Ba2SO5 [C2, #5]
functional: DFT (r2SCAN)
remark: doubtful: the cell and its end members may not have kept one structure
ΔH_mix relative to BaO3 (Aea2) and BaS3 (Aea2): -311.0 meV atom⁻¹